Crystal; Space group; Functional; Real part of the dielectric function at 633 nm; Imaginary dielectric function ε_2(633 nm)
GaZn3Ni4; No. 51; r2SCAN; -6.7; 13
YLa5P6; No. 12; r2SCAN+rVV10; 8.2; 8.4
CaRhPtAl5; Imm2; r2SCAN; -5.8; 16
CuKTeSe3; No. 11; r2SCAN+rVV10; 16; 9.7